First-principles data

SevenNet-0 (machine-learned potential) run on Cu₂Sb₃ (No. 167) finished: volume = 22 Å³/atom
PBEsol run on BaSrSn₂F₁₂ (No. 166) finished: volume = 14 Å³/atom
r2SCAN run on Co₅PtNi₂ (No. 8) finished: volume = 11 Å³/atom
r2SCAN run on Y3AgPd8Bi4 (I4/mmm) finished: volume = 20 Å³/atom
PET-OMat-S (machine-learned potential) run on Ru2Rh2Co3 (Cm) finished: volume = 13 Å³/atom
PBEsol run on WVO₄ (No. 60) (remark: not the ground state; doubtful) finished: volume = 10 Å³/atom
PBEsol run on Ga₂SnBi₂ (No. 139) finished: volume = 26 Å³/atom
vdW-DF2 run on ScAgZn₄ (No. 186) finished: volume = 17 Å³/atom
PET-OMat-S (machine-learned potential) run on TaAlCo2Cu2 (Imm2) finished: volume = 13 Å³/atom
PBEsol run on Hf₃Au₄ (No. 139) finished: volume = 18 Å³/atom
r2SCAN run on Mo₂NiPd₁₁Zn₂ (No. 139) finished: volume = 14 Å³/atom
r2SCAN run on NbPtGe (No. 62) finished: volume = 16 Å³/atom
r2SCAN run on Sc5FeZn4 (P4/mmm) finished: volume = 18 Å³/atom
PBEsol run on Au4InGa2 (R-3m) finished: volume = 20 Å³/atom
PBEsol run on Ga7N3Sb2As2 (P1) finished: volume = 18 Å³/atom
PET-MAD-S 1.6+D3(BJ) (machine-learned potential) run on CdPbP2 (I-42d) finished: volume = 27 Å³/atom
r2SCAN run on Cu₁₂Ga₃Ge (No. 42) finished: volume = 12 Å³/atom
r2SCAN run on Pt₃Cu₄Sn (No. 2) finished: volume = 14 Å³/atom
HSEsol run on Ta₃TiMo₂Pt₂ (No. 107) finished: volume = 16 Å³/atom
PBEsol run on YSc₂In₃Te₆ (No. 12) finished: volume = 30 Å³/atom
r2SCAN run on Cs2MnF2Cl4 (I4/mmm) finished: volume = 28 Å³/atom
PET-MAD-S 1.6 (machine-learned potential) run on Ti₃SiGe₅ (No. 5) finished: volume = 15 Å³/atom
PET-MAD-S 1.6 (machine-learned potential) run on W₄Pt₄Ag₃Au (No. 107) finished: volume = 16 Å³/atom
r2SCAN run on VNbO4 (C2/m) finished: volume = 13 Å³/atom